Calculated properties

| Compound | Symmetry | Case | expt. | Functional | Remark | Energy of formation [eV per atom] |
|---|---|---|---|---|---|---|
| tin(II) telluride | P6_3/mmc | - | SnTe (Fm-3m): formation enthalpy = -61.9 kJ/mol, or -0.321 eV/atom (298.15 K) | MS-B86bl | - | -0.21 |
| Au4AgSn | C2/m | - | - | PBEsol | - | -0.08 |
| In5GaSb5As | P3m1 | - | - | PET-OMAD-S (machine-learned potential) | - | -0.09 |
| Rh4PtSi2 | R-3m | - | - | PBEsol | - | -0.48 |
| RbHgCO3F | P-6m2 | - | - | PBEsol | - | -1.49 |
| CsS3Br | R3m | - | - | PBEsol | - | -0.42 |
| PbSnTe2 | P1 | - | - | N12 | doubtful: it includes the strain energy of another functional's geometry | -0.26 |
| ordered Ti3Te0.5S0.5 | Amm2 | Amm2 ordering, 67% unlike pairs | - | MS1 | doubtful: it includes the strain energy of another functional's geometry | -0.57 |
| InBiSb2S3Te3 | Cm | Cm order with 67% unlike pairs | - | LDA | doubtful: it includes the strain energy of another functional's geometry | -0.26 |
| MnNi2 | Pnma | - | - | PBEsol | - | -0.08 |
| Pt7Cu | Fm-3m | - | - | RPA@r2SCAN | - | -0.10 |
| Ti2FeCu | P4/mmm | - | - | HSE06 | - | 0.06 |
| NbRuMo6 | P4/mmm | - | - | PET-OMat-S (machine-learned potential) | - | 0.04 |
| Cs2KVI6 | Fm-3m | - | - | AM05 | doubtful: it includes the strain energy of another functional's geometry | -1.33 |
| Ir3PtAl4 | P2/m | - | - | LDA | doubtful: it includes the strain energy of another functional's geometry | -0.81 |
| TaPt4Al5 | P4/mmm | - | - | r2SCAN | - | -0.86 |
| Be3HgS4 | P-43m | - | - | r2SCAN | - | -0.88 |
| CaCu2O3 | Cmmm | - | - | BLYP | doubtful: it includes the strain energy of another functional's geometry | -1.43 |
| MnCu4Al5 | P4/mmm | - | - | r2SCAN | doubtful: it includes the strain energy of another functional's geometry | -0.20 |
| Y2PtPd3 | R-3m | - | - | MACE-MPA-0 (machine-learned potential) | - | -0.89 |
| Mn2GeAl | P4/mmm | - | - | LDA | - | -0.12 |
| ScMnGe | Pnma | - | - | PBEsol | - | -0.59 |
| Ag8Pb | I4/mmm | - | - | LAK | doubtful: it includes the strain energy of another functional's geometry | 0.11 |
| Ti3SiC | Pm-3m | - | - | LDA | - | -0.66 |
| CrPt6Pb | P4/mmm | - | - | LDA | doubtful: it includes the strain energy of another functional's geometry | -0.10 |
| Ba2TaO4 | I4/mmm | - | - | r2SCAN+rVV10 | - | -3.12 |
| Mn5Si2 | C2/m | - | - | r2SCAN | doubtful | -0.11 |
| Cs4F3Br | Pmmm | - | - | PBEsol | - | -2.43 |
| Mg7S2Se2Te3 | R3m | - | - | PBEsol+D3(BJ) | doubtful: it includes the strain energy of another functional's geometry | -1.05 |
| NaCd2InS4 | I-42m | - | - | PBEsol | - | -0.73 |
| SrLaN | P4/nmm | - | - | r2SCAN | - | -0.88 |
| HfPdAgAl | F-43m | - | - | HSE06 | - | -0.54 |